With transition-state theory on r2SCAN+rVV10, we obtain for the reaction RuCpEt(CO)2 → Ru(C5H5)Et(CO)* + CO* (RuCpEt(CO)2 = dicarbonyl(cyclopentadienyl)(ethyl)ruthenium) at a full inhibitor layer of butanethiol (bound by BuSH → C4H9S* + ½ H2; 5.7 per nm²), less one molecule per cell, on clean ruthenium (0001) surface (1.57 nm² periodic slab, gas held at 10 Pa) (remark: not checked against measurements; from a constrained structure, not a true saddle; the inhibitors move aside, over an unknown barrier; the top may be a constrained point on the way into the layer; with estimated vibrations) a log10 of the prefactor of the reaction from the adsorbed state in s⁻¹ at 250 °C of 11.4 and a log10 of the rate constant from the adsorbed state in s⁻¹ at 250 °C of -0.4.
Calculations on the reaction O-H* + HfCp(NMe2)3 → O-Hf(C5H5)(NMe2)2* + HNMe2 (HfCp(NMe2)3 = (cyclopentadienyl)tris(dimethylamido)hafnium) at a full inhibitor layer of butyltrihydroxysilane (bound by Si(nBu)(OH)3 + H* → SiC4H11O2* + H2O; 2.8 per nm²), less one molecule per cell, on a-SiO2 (4.1 OH/nm²) (1.45 nm² periodic slab, gas held at 10 Pa) with transition-state theory on r2SCAN+rVV10 (remark: not checked against measurements; one patch of a glass that a learned potential made; the slab has a lower form; with estimated vibrations) yield a log10 of the prefactor of the reaction from the adsorbed state in s⁻¹ at 250 °C of 9.8 and a log10 of the rate constant from the adsorbed state in s⁻¹ at 250 °C of 12.3.
With transition-state theory on r2SCAN+rVV10, we obtain for the reaction [C2H5O]* + Mo(NtBu)2(NMe2)2 → NMe2* + [C2H5O]Mo(NtBu)2(NMe2) (Mo(NtBu)2(NMe2)2 = bis(tert-butylimido)bis(dimethylamido)molybdenum) at a full inhibitor layer of ethanol (bound by EtOH → C2H5O* + ½ H2; 6.7 per nm²), less one molecule per cell, on bare (100) face of TiN (1.78 nm² periodic slab, gas held at 10 Pa) (remark: not checked against measurements; from a constrained structure, not a true saddle; with estimated vibrations) a log10 of the prefactor of the reaction from the adsorbed state in s⁻¹ at 250 °C of 8.6 and a log10 of the rate constant from the adsorbed state in s⁻¹ at 250 °C of -15.7.
With transition-state theory on r2SCAN+rVV10, we obtain for the reaction [C6H13S]* + HfCp(NMe2)3 → NMe2* + [C6H13S]Hf(C5H5)(NMe2)2 (HfCp(NMe2)3 = (cyclopentadienyl)tris(dimethylamido)hafnium) at a full inhibitor layer of hexanethiol (bound by HexSH → C6H13S* + ½ H2; 6.1 per nm²) on clean tungsten (110) surface (1.48 nm² periodic slab, gas held at 10 Pa) (remark: not checked against measurements; from a constrained structure, not a true saddle; with estimated vibrations) a log10 of the prefactor of the reaction from the adsorbed state in s⁻¹ at 250 °C of 8.2 and a log10 of the rate constant from the adsorbed state in s⁻¹ at 250 °C of -125.4.
Calculations on the reaction N-H* + Hf(NMe2)4 → N-Hf(NMe2)3* + HNMe2 (Hf(NMe2)4 = tetrakis(dimethylamido)hafnium) at a full inhibitor layer of bis(dimethylamino)dimethylsilane (bound by SiMe2(NMe2)2 + H* → SiC4H12N* + C2H7N; 2.0 per nm²), less one molecule per cell, on β-Si3N4(0001) with 6.0 OH and 6.0 NH per nm² (1.50 nm² cell, gas at 10 Pa) with transition-state theory on r2SCAN+rVV10 (remark: not checked against measurements; an unconfirmed saddle; other bonds change too; the slab has a lower form; with estimated vibrations) yield a log10 of the prefactor of the reaction from the adsorbed state in s⁻¹ at 250 °C of 12.4 and a log10 of the rate constant from the adsorbed state in s⁻¹ at 250 °C of -5.2.
Calculations on the reaction MoCl5 → MoCl4* + Cl* at a full inhibitor layer of butanoic acid (bound by nPrCOOH + OH* → C4H7O2* + H2O; 4.5 per nm²) on a-Al2O3 (7.2 OH/nm²) (1.11 nm² periodic slab, gas held at 10 Pa) with transition-state theory on r2SCAN+rVV10 (remark: not checked against measurements; from a constrained structure, not a true saddle; one patch of a glass that a learned potential made; the slab has a lower form; with estimated vibrations) yield a log10 of the prefactor of the reaction from the adsorbed state in s⁻¹ at 400 °C of 10.3 and a log10 of the rate constant from the adsorbed state in s⁻¹ at 400 °C of -12.5.
Calculations on the reaction HfCp(NMe2)3 → Hf(NMe2)3* + C5H5* (HfCp(NMe2)3 = (cyclopentadienyl)tris(dimethylamido)hafnium) on clean copper (111) surface (0.88 nm² periodic slab, gas held at 10 Pa) with transition-state theory on r2SCAN+rVV10 (remark: this method missed its lab check on sticking probabilities; a lower path may exist; crowded by its periodic images; with estimated vibrations) yield a log10 of the prefactor of the reaction from the adsorbed state in s⁻¹ at 250 °C of 12.0 and a log10 of the rate constant from the adsorbed state in s⁻¹ at 250 °C of 1.0.